C absorbed interstitially just under the Sc-terminated ScSi(010) surface, c shortest, b longest, 1.7 C atoms per nm², ground-state site no deeper than 2.15 Å | rev-vdW-DF2 (remark: a host atom moved far off its site) | maximum host-atom displacement Δr_max 1.46 Å | energy penalty for host lattice deformation 1.54 eV
P absorbed interstitially just under the Si-terminated ZrSi2(021) surface, c shortest, b longest, 1.6 P atoms per nm², ground-state site no deeper than 2.58 Å | rev-vdW-DF2 (remark: a whole plane shifted sideways, so it may depend on the slab's size; metastable, as a structure with a displaced host atom lies over 1 eV lower) | maximum host-atom displacement Δr_max 1.10 Å | energy penalty for host lattice deformation 3.08 eV